Compound & Functional & Remark & per-path rate constant for hopping in the direction with the second-lowest barrier at 25 °C [s⁻¹] & per-path rate constant for hopping in the direction with the second-lowest barrier at 100 °C [s⁻¹] & per-path rate constant for hopping in the direction with the second-lowest barrier at 250 °C [s⁻¹] & per-path rate constant for hopping in the direction with the second-lowest barrier at 400 °C [s⁻¹] \\
\hline
single molybdenum adatom on copper (110) subjected to 3% in-plane biaxial compression & transition-state theory on RPBE with r2SCAN+rVV10's prefactor & not checked against measurements; the adatom is metastable, as it's lower once it enters or rearranges the surface; the adatom is partly embedded, or the surface buckles under it & 1.1e-10 & 4.4e-06 & 0.75 & 600 \\
individual H atom on the (110) surface of W & transition-state theory on RPBE with r2SCAN+rVV10's prefactor & the same calculation in r2SCAN+rVV10 missed its lab check on barriers & 2.6e+09 & 1.5e+10 & 1.1e+11 & 3.4e+11 \\
individual Cu atom on the (100) surface of Mo & transition-state theory on r2SCAN+rVV10 with PBEsol's prefactor & this method missed its lab check on barriers; the slab's magnetism may be an artefact & 0.16 & 79 & 97000 & 5e+06 \\
single Cu adatom on clean AlN(10$\bar{1}$0) & transition-state theory on rev-vdW-DF2 with r2SCAN+rVV10's prefactor & the same calculation in r2SCAN+rVV10 missed its lab check on barriers & 0.00012 & 0.29 & 2000 & 270000 \\
single rhodium adatom on the bare NiSi(010) surface indexed in the Pnma setting with b as the smallest lattice parameter & transition-state theory on r2SCAN+rVV10 & this method missed its lab check on barriers; the thin slab distorts; the surface is metastable, as it has a lower form & 8.8e-39 & 1.5e-28 & 6.9e-17 & 2e-10 \\
individual Ru atom on the (110) surface of Ir & transition-state theory on r2SCAN+rVV10 with PBEsol's prefactor & this method missed its lab check on barriers; functionals disagree on its spin; the slab's magnetism may be an artefact & 1.9e-16 & 7.5e-11 & 0.00017 & 0.59 \\
Pt/Pt(110), single adatom & transition-state theory on RPBE with PBEsol's prefactor & the same calculation in r2SCAN+rVV10 missed its lab check on barriers & 1.2e-11 & 5.6e-07 & 0.12 & 110 \\
a single Mo adatom on Ag(110) & transition-state theory on RPBE with r2SCAN+rVV10's prefactor & the same calculation in r2SCAN+rVV10 missed its lab check on barriers; the adatom is metastable, as it's lower once it enters or rearranges the surface & 0.00020 & 0.36 & 1900 & 210000 \\
one Cu atom on the otherwise adsorbate-free, distorted (100) surface of cubic TaN & transition-state theory on rev-vdW-DF2 & the same calculation in r2SCAN+rVV10 missed its lab check on barriers; a soft, vacancy-free slab, unlike the real crystal & 2.7e+08 & 1.6e+09 & 1.2e+10 & 3.8e+10 \\
individual gallium atom on otherwise adsorbate-free silicon (100) with rows of buckled dimers forming a p(2×2) structure & transition-state theory on rev-vdW-DF2 with r2SCAN+rVV10's prefactor & the same calculation in r2SCAN+rVV10 missed its lab check on barriers; a lower route may have been missed & 360000 & 1e+07 & 4.8e+08 & 4e+09 \\
single Ga adatom on clean GaN(10$\bar{1}$0) & transition-state theory on rev-vdW-DF2 with r2SCAN+rVV10's prefactor & the same calculation in r2SCAN+rVV10 missed its lab check on barriers & 5.2e-05 & 0.13 & 920 & 130000 \\
single Co adatom on clean GaAs(110) & transition-state theory on r2SCAN+rVV10 & this method missed its lab check on barriers; it lies within the top layers, so is no ordinary adatom; assumes that the spin changes freely along the path & 2.9e-10 & 8.2e-06 & 0.98 & 640 \\